First-principles data

Compound & Symmetry & Method & Remark & Result \\
\hline
ordered AlAs0.25P0.75 & #156 & PET-OMat-S (machine-learned potential) & without LO-TO splitting & maximum zone-center phonon frequency (no LO-TO splitting) 447 1/cm \\
LaNi2B2 & #15 & DFT (r2SCAN) & - & e-ph coupling constant 0.517; 300 K electron mean free path 3.398 nm \\
Ca4AsSe2Cl & I4/mmm & hybrid DFT (HSE06) & - & atomic volume 26.3 A^3/atom \\
Fe4HfSi3 & P4/mmm & hybrid DFT (HSE06) & - & lowest optical phonon frequency at Γ (imaginary shown as negative) 179.9 1/cm \\